Calculated properties

[r²SCAN] In₄AgCuNi₆ (I4/mmm, No. 139), in the unit cell of Ni₆CuAgAl₄: density of states within about 0.4 eV of the Fermi level = 0.418 states/eV per atom
[GGA-PBEsol] Sn₃GeSi₈ (Cm, No. 8), ε_[001] = -0.75%, uniaxial: density of states within about 0.4 eV of the Fermi level = 0.122 states/eV per atom, energy relative to the unstrained cell = 0.374 meV/atom, uniaxial stress, positive in tension = -0.643 GPa
[GGA-PBEsol] GaHf₄O₈ (F4̄3m, No. 216), -1.5% isotropic strain within the (001) plane: density of states within about 0.4 eV of the Fermi level = 0.219 states/eV per atom, energy relative to the unstrained cell = 2.527 meV/atom, mean in-plane stress, positive in tension = -1.640 GPa
[rev-vdW-DF2] ZrHfSc₆Mg₄ (I4/mmm, No. 139): density of states within about 0.4 eV of the Fermi level = 1.113 states/eV per atom
[SG4] IrZnBr₆ (P3, No. 143): density of states within about 0.4 eV of the Fermi level = 0.633 states/eV per atom
[BEEF-vdW] SrBi4O6Br2 (I4/mmm): density of states within about 0.4 eV of the Fermi level = 0.200 states/eV per atom
[rVV10] ReMo₄S₉Te (Cm, No. 8), -2.4% biaxial strain in (001), no Poisson relaxation: density of states within about 0.4 eV of the Fermi level = 0.448 states/eV per atom, largest spin moment on one atom = 0.000 μB, energy relative to the unstrained cell = 9.838 meV/atom, mean in-plane stress, positive in tension = -3.177 GPa
[HSE] MoZrTi₂S₈ (P2/m, No. 10), ε_[100] = -0.75%, uniaxial: density of states within about 0.4 eV of the Fermi level = 0.105 states/eV per atom, spin polarisation near the Fermi level = 77.95 %, largest spin moment on one atom = 1.490 μB
[r²SCAN] In₂ScSiS₂ (C2/c, No. 15), at 1 GPa: density of states within about 0.4 eV of the Fermi level = 0.248 states/eV per atom
[GGA-PBEsol] Al₆CrHf (P4/mmm, No. 123), parallel spin alignment: density of states within about 0.4 eV of the Fermi level = 0.434 states/eV per atom, spin polarisation near the Fermi level = 6.60 %, largest spin moment on one atom = 1.842 μB
[TM] Au₇V₅ (C2/m, No. 12) (remark: doubtful): density of states within about 0.4 eV of the Fermi level = 0.985 states/eV per atom, spin polarisation near the Fermi level = 12.05 %, largest spin moment on one atom = 1.778 μB
[HSE] W₄ZrSe₁₀ (P3̄m1, No. 164): density of states within about 0.4 eV of the Fermi level = 0.312 states/eV per atom